Simulation summary

compound  symmetry  system  functional  remark  ionization potential [eV]
monoclinic Bi2Sb2S3Te2Se  Cm  two-dimensional structure, layer count 2  HSE06@PBE  doubtful  5.02